Simulation summary

1. Zn3Al4Ga (R-3m): HSE06 formation energy 0.03 eV/atom